Computed values

AlGaIn2Se6 (#15) by SevenNet-0+D3(BJ) (machine-learned potential) -> formation energy -0.62 eV/atom
I$_3$K$_2$Rb (#164) by GGA-PBEsol -> formation energy -1.63 eV/atom
BrCl$_2$IPdRb$_2$ (#38) by PET-MAD-S 1.6+D3(BJ) (machine-learned potential) -> formation energy -1.55 eV/atom
La$_2$OSe$_2$ (#63) by SevenNet-l3i5+D3(BJ) (machine-learned potential) -> formation energy -2.49 eV/atom
CdHg4SSe4 (Imm2) by r²SCAN -> formation energy -0.34 eV/atom
SnTi$_2$Zn (#139) by rev-vdW-DF2 (remark: doubtful: it includes the strain energy of another functional's geometry) -> formation energy -0.25 eV/atom
HgMgS$_4$Te$_4$Zn$_6$ (#6) by vdW-DF-cx (remark: doubtful: it includes the strain energy of another functional's geometry) -> formation energy -0.58 eV/atom
Zr3Co (Cmcm) by HSE -> formation energy -0.04 eV/atom
Co$_2$Ni$_2$PdSi$_{10}$ (#44) by PET-OMat-S (machine-learned potential) -> formation energy -0.38 eV/atom
AgAu$_2$RbSe$_2$ (#12) by HSE -> formation energy -0.54 eV/atom
Mg2CdZnO4 (Cmmm) by GGA-PBEsol -> formation energy -1.96 eV/atom
Hf$_4$N$_4$O$_6$TiZr (#8) by r²SCAN -> formation energy -2.98 eV/atom
BGa$_2$P$_3$ (#156) by WC (remark: doubtful: it includes the strain energy of another functional's geometry) -> formation energy -0.19 eV/atom
Co2AgCu2 (P3m1) by r²SCAN (remark: doubtful: it includes the strain energy of another functional's geometry) -> formation energy 0.18 eV/atom
Be2Ge2PSb2As (P1) by HSE -> formation energy -0.13 eV/atom
TiAlCu3 (R3m) by MACE-MPA-0 (machine-learned potential) -> formation energy -0.14 eV/atom